Calculated properties

DD-PBE0 on HSE06 geometries run on wurtzite AlN [P63mc], Cd on Al's site, charge +1, spin 1, about C1 symmetry, nucleus: N with 3 Al at 1.89 to 1.92 Å and 1 Cd at 2.20 Å, with the most spin, mean of 2 alike finished: ¹⁴N Fermi contact hyperfine constant = 6.49 MHz, nitrogen-14 anisotropic hyperfine parameter (A∥ − a)/2 = 12.9 MHz, ¹⁴N nuclear quadrupole coupling constant = 5.04 MHz, spin density integrated over the atom's Voronoi cell = 0.545 electrons
PBEsol on HSE06 geometries run on BN [F-43m, No. 216], Mg–vacancy complex (Mg_B–V_B), charge -1, spin 1/2, about C1 symmetry, nucleus: N with 4 B at 1.55 to 1.58 Å, 2.42 Å from the atom with the most spin (remark: the ground state is unsure) finished: ¹⁴N Fermi contact hyperfine constant = 4.97 MHz, nitrogen-14 anisotropic hyperfine parameter (A∥ − a)/2 = 2.09 MHz, ¹⁴N nuclear quadrupole coupling constant = 0.12 MHz, spin density integrated over the atom's Voronoi cell = 0.033 electrons